Calculated properties

amorphous Ru72B28 with one added K atom, seeded in the largest open-volume sites and relaxed, site-averaged by PBEsol on r²SCAN geometries (remark: the same calculation in r2SCAN missed its lab check; a learned potential made the glass; other atoms move most in some hops; single hops understate the barrier to diffusion) => minimum migration energy for one hop 2.49 eV